DFT results

TaNbO4 (Cmmm, no. 65); SevenNet-0 (machine-learned potential); bulk modulus: 215 GPa
Sc2V (P-6m2); SevenNet-0 (machine-learned potential); bulk modulus: 58 GPa